{"formula": "monoclinic hafnium dioxide", "sg": "P21/c", "case": "Mg substitutional on Hf complexed with a N substitutional on O (Mg_Hf–N_O), most stable configuration of each charge state", "xc": "DFT-HSE06", "remark": "the supercell may bias an open shell's anisotropy; not checked against measurements", "slope of the defect formation energy versus biaxial strain in the (001) plane (tensile positive) for charge state 0 [meV/%]": -10, "∂E_form/∂ε for [100] uniaxial loading with free lateral relaxation, tensile strain positive, charge 0 [meV/%]": -38}
{"formula": "cubic indium sesquioxide", "case": "Cr substitutional on In (Cr_In), most stable configuration of each charge state", "xc": "DD-r2SCAN", "remark": "the supercell may bias an open shell's anisotropy; not checked against measurements", "lowest (most negative or least positive) strain derivative of the formation energy among defect orientations, (001) biaxial tension, charge state +2, Fermi level at the valence band maximum [meV/%]": 54, "largest (most positive) strain derivative of the formation energy among defect orientations, (001) biaxial tension, charge state +2, Fermi level at the valence band maximum [meV/%]": 92, "minimum ∂E_form/∂ε over orientations, uniaxial tension along [110] with lateral relaxation, charge state +2, Fermi level at E_v [meV/%]": 5, "maximum strain derivative of the defect formation energy over orientations, uniaxial tension along [110], charge state +2, Fermi level at the VBM [meV/%]": 32}
{"formula": "InGaZnO4 (indium gallium zinc oxide)", "sg": "P2/m", "case": "Li substitutional on Zn complexed with antisite Zn on the Ga sublattice (Li_Zn–Zn_Ga), ordered cation arrangement, most stable geometry at each charge q", "xc": "DFT-HSE06", "remark": "the supercell may bias an open shell's anisotropy; not checked against measurements", "strain derivative of the defect formation energy, dE_f/dε, for biaxial tension in the (001) plane, q = -1, E_F at the VBM [meV/%]": -40, "dE^f/dε under [100] uniaxial tension, charge state -1, E_F = E_V [meV/%]": -6}
{"formula": "theta-aluminium oxide", "case": "N substitutional on O complexed with an Al vacancy (N_O–V_Al), most stable configuration of each charge state", "xc": "DD-r2SCAN", "remark": "the supercell may bias an open shell's anisotropy; not checked against measurements", "slope of the defect formation energy versus biaxial strain in the (001) plane (tensile positive) for charge state 0 [meV/%]": 92, "∂E_form/∂ε for [100] uniaxial loading with free lateral relaxation, tensile strain positive, charge 0 [meV/%]": 40}
{"formula": "beta-gallia", "sg": "C2/m", "case": "W substitutional on Ga (W_Ga), most stable configuration of each charge state", "xc": "DFT-HSE06", "remark": "the supercell may bias an open shell's anisotropy; not checked against measurements", "strain derivative of the defect formation energy, dE_f/dε, for biaxial tension in the (001) plane, q = +1, E_F at the VBM [meV/%]": -97, "dE^f/dε under [100] uniaxial tension, charge state +1, E_F = E_V [meV/%]": -6}